First-principles data

compound	space group	theory	transverse speed of sound in a polycrystal [km/s]	elastic Debye temperature [K]
BaSr3N2Br2	Pm	DFT-PBEsol	2.307	261.5